## initially bare cubic TaN(100), then modified (N replaced by 3 Cl: 5.2 per nm²), recoil ejection of Cl from the surface, kick along the outward normal to the Cl atom, which has 4 Cl-Ta bonds to the surface and is outermost, 0.77 nm² cell at 0 K, one trajectory after a recoil of 5.059 eV
r2SCAN molecular dynamics results
remark: the fragment may still share charge with the slab where its flight was stopped
kinetic energy of the Cl along the normal (at 10 fs): 4.53 eV
kinetic energy of the Cl along the normal (at 21.41 fs): 3.56 eV
kinetic energy of the Cl along the normal (at 34.43 fs): 2.66 eV
kinetic energy of the Cl along the normal (at 46.85 fs): 2.08 eV
kinetic energy of the Cl along the normal (at 63.48 fs): 1.59 eV
kinetic energy of the Cl along the normal (at 80.32 fs): 1.32 eV